Q: What does DFT-r2SCAN give for orthorhombic FeCo2Ni (Cmmm)?
A: The calculated bandgap energy is 0.00 eV.

Task: estimate the DFT-PBE result for an atomically thin sheet of ReNbS2Te2 (remark: doubtful).
Answer: conduction band minimum below the vacuum level 3.50 eV

Task: estimate the PET-OMat-S+D3(BJ) (machine-learned potential) result for hexagonal ZrSiC2 (P63mc) (ε_biax = +3% in the (0001) plane).
Answer: strain energy Es 21.34 meV per atom and avg. in-plane stress (+ = tension) 7.996 GPa

Q: What does DFT-PBE give for InGaAlSb3 (P3m1)?
A: The volume is 32.6 Å³/atom.

Task: estimate the AM05 result for Sc3AlN4 (Pmmm) (remark: without LO-TO splitting).
Answer: top zone-centre optical mode 680 cm^-1

Task: estimate the PET-OMAD-S+D3(BJ) (machine-learned potential) result for orthorhombic ZrTiN2Cl2 (Pmm2).
Answer: frequency of the lowest Γ-point optical mode (negative values denote imaginary frequencies) 79.03 cm^-1

Q: What does DFT-PBEsol give for monoclinic Pb3Nb2SnO9 (Cm) (same cell size and shape as Pb3Ti2SnO9)?
A: The calculated bandgap energy is 0.00 eV.

Q: What does DFT-r2SCAN give for monoclinic Ag4Cu5Sn2Sb (Cm) (ε_biax = -4.5% in the (001) plane)?
A: The calculated bandgap energy is 0.00 eV.